Simulation summary

Calculations on BiYLaSe (Cm) with DFT-r2SCAN yield a calculated VBM–CBM gap of 0.00 eV.
Calculations on GaBaH5 (P21) with GW (G0W0@r²SCAN) yield a calculated lowest direct bandgap of 5.413 eV.
With B1WC, we obtain for Na2AsPS4 (P1) (remark: doubtful: it includes the strain energy of another functional's geometry) a NaAsS2–NaPS2 mixing energy (Cc endmembers as reference) of -0.525 meV/atom.
Calculations on Zn4SSe3 (I-42m) with DFT-r2SCAN (remark: without LO-TO splitting) yield a top zone-centre optical mode of 295 1/cm.
Calculations on ordered Cd0.5Mg0.5Se0.25Te0.75 (P3m1) with DFT-PBEsol yield an average volume per atom of 32.0 Å³/atom.
With PBEsol on HSE06 bands + SOC, we obtain for ordered Mg0.5Cd0.5Te (P-4m2) (remark: doubtful) a hole mobility in the ab plane at 300 K of 49.97 cm²/(V s), a c-axis μp at 300 K of 47.07 cm²/(V s), a μh (strain-plane average, 300 K) of 49.97 cm²/(V s) and a hole mobility μh normal to the plane of strain at 300 K of 47.07 cm²/(V s).
With OFR2, we obtain for AlGa2Y2Sb5 (R3m) (remark: doubtful: it includes the strain energy of another functional's geometry) a ΔHf of -0.30 eV per atom.
With r²SCAN50, we obtain for Cd6TeS4Se (Cm) a calculated VBM–CBM gap of 4.19 eV.
With DFT-r2SCAN, we obtain for RuW4NbC6 (P-6m2) an electrical resistivity at 300 K of 45.2 uOhm cm.
With rVV10, we obtain for Hf2SSe2Te (P3m1) (+1.5% uniaxial strain along [11-20], other dimensions held) (remark: without LO-TO splitting) a top zone-centre optical mode of 276 1/cm.
Calculations on ZnMg5S2Te4 (P3m1) (biaxially strained by +2.4% in the (0001) plane, cell otherwise fixed) with PET-MAD-S 1.6 (machine-learned potential) yield a strain energy of 9.667 meV/atom and a direction-averaged in-plane stress σip (positive for tension) of 2.123 GPa.
With DFT-HSE06, we obtain for ZnLi3 (I4/mmm) an average volume per atom of 16.8 Å³/atom.